Computed values

bismuth gallium selenide BiGa3Se6 (Pm, monoclinic) by r2SCAN+D3(BJ) => mean distance from the Ga site to its 6 nearest neighbours 2.851 Å
scandium indium gallium nitride ScInGa2N4 (Cm, monoclinic) by r2SCAN => mean distance from the Ga site to its 6 nearest neighbours 2.184 Å